First-principles data

orthorhombic ZrAu2Zn2 (No. 63) / r2SCAN meta-GGA / bulk elastic modulus: 133 GPa